DFT results

Calculations on orthorhombic Pt₄SiSn₃Ti₄ in Pmm2 (at the lattice parameters of Ti₄Pt₄Ge₃Si) with LC-ωPBE yield a computed smallest direct gap of 5.764 eV.

Calculations on tetragonal CrH₅Rb₂ in P4/mmm with r2SCAN+rVV10 (remark: not the ground state) yield a largest spin moment on one atom of 2.350 μB.

With GGA-PBEsol, we obtain for orthorhombic NiPdTi₅V in Pmm2 ((100) plane strained biaxially by +4.5%) a density of states within about 0.2 eV of the Fermi level of 1.236 states/eV per atom, an energy relative to the unstrained cell of 46.88 meV/atom and a mean in-plane stress, positive in tension of 10.24 GPa.

With r2SCAN meta-GGA, we obtain for La2AlCd in P4/mmm (on the lattice of La2InCd) a lowest optical phonon at the zone centre (negative if imaginary) of 70.97 cm⁻¹.